Simulation summary

[transition-state theory on ωB97M-V//r2SCAN+rVV10] aminated monoclinic HfO2(001) surface with 3.8 NH2 and 3.8 OH groups per nm² (all in bridging sites), MoO2Cl2 adsorbed on a full inhibitor layer of aniline (bound by aniline + NH2* → C6H6N* + NH3; 3.8 per nm²), less one molecule per cell,, 1.06 nm² supercell, gas pressure 10 Pa (remark: not checked against measurements; the slab has a lower form; with estimated vibrations): common logarithm of the fraction of sites occupied by the intact molecule at equilibrium at 400 °C, disregarding reactions = -1.6